DFT results

When a gain peak (mostly the scissor of PH2 bonded to Ge) in the infrared difference spectrum (after less before, reacting groups only, field normal to the surface, 20 cm-1 line width) of the step PH3(g) → PH2* + H* (at the two atoms of one dimer (bare Ge and bare Ge)) on bare Si(001)-2×1 (2.4 nm² per periodic cell) is calculated with r²SCAN+rVV10 (remark: the product may have lower forms), the harmonic vibrational frequency is 1080 cm^-1. We ran r²SCAN+rVV10 on the band of the umbrella of CH3 bonded to N (3 modes per cell) at the reacting site after the step O-H* + Hf(NEtMe)4 → O-Hf(NEtMe)3* + HNEtMe on amorphous SiO2 with 4.1 OH per nm² (1.5 nm² cell) (remark: such values missed their lab check in r2SCAN+rVV10; one small patch, and a learned potential made the glass; the product may have lower forms) and found that its intensity-weighted ⟨ν̃_harm⟩ is 1442 cm^-1.